At the hybrid DFT (HSE06) level, the (010) surface of SrCa3Ge2 (Pmc21) (9.0 Å film) shows a theoretical E_gap of 0.4 eV.